Calculated properties

Calculations on cubic YCoZn4 (F-43m) with r2SCAN+rVV10 (remark: doubtful: the gap is so narrow that the bands may be inverted) yield a hole mass (harmonic mean over directions) of 0.205 m_e. With DFT (LDA), we obtain for tetragonal Ba3ZnAs2O (P4/mmm) a hole mass (harmonic mean over directions) of 0.255 m_e. Calculations on monoclinic Ca2HgO2Br2 (C2/m) with MGGAC yield a hole mass (harmonic mean over directions) of 1.224 m_e. Calculations on Tl2SnF2Cl4 (C2/m) (+1% biaxial strain in the (001) plane) with vdW-DF-cx yield a hole mass (harmonic mean over directions) of 0.763 m_e. With LAK, we obtain for Sn2HfSSe5 (P3m1) a hole mass (harmonic mean over directions) of 0.610 m_e. Calculations on triclinic Pb3AsO4F3 (P1) with vdW-DF-C09 (remark: doubtful) yield a hole mass (harmonic mean over directions) of 1.612 m_e. With r2SCAN+D3(BJ), we obtain for trigonal TeAsCl (P3m1) a hole mass (harmonic mean over directions) of 0.833 m_e. Calculations on tetragonal CdZn4SSe4 (I-4m2) with GAM yield a hole mass (harmonic mean over directions) of 0.277 m_e. With DFT-r2SCAN, we obtain for Ag2SiSSe2 (Cmc21) a hole mass (harmonic mean over directions) of 0.915 m_e. Calculations on orthorhombic CF3I (Cmce) (at 1 gigapascals) with r2SCAN+rVV10 yield a hole mass (harmonic mean over directions) of 1.452 m_e. With DFT (LDA), we obtain for orthorhombic SnGe2SiO8 (Cmmm) (+0.8% [010] uniaxial strain) a hole mass (harmonic mean over directions) of 1.393 m_e. With BEEF-vdW, we obtain for NaHTe (P21/m) a hole mass (harmonic mean over directions) of 0.717 m_e, a shear modulus (Hill average) of 7.05 GPa, a Young's modulus (Hill average) of 18.31 GPa, a Poisson's ratio (Hill average) of 0.298 and a longitudinal speed of sound in a polycrystal of 2.698 km/s. Calculations on S (Pnnm) with r2SCAN+D3(BJ) yield a hole mass (harmonic mean over directions) of 1.135 m_e. Calculations on triclinic C6H2B2Cl2Se4 (P-1) (at 2 gigapascals) with optB88-vdW (remark: doubtful) yield a hole mass (harmonic mean over directions) of 2.257 m_e. Calculations on tetragonal Sr2ScTaO6 (P4/mmm) with DFT-PBEsol (remark: doubtful) yield a hole mass (harmonic mean over directions) of 1.520 m_e. With DFT-r2SCAN, we obtain for SiO2 (Ama2) a hole mass (harmonic mean over directions) of 4.206 m_e.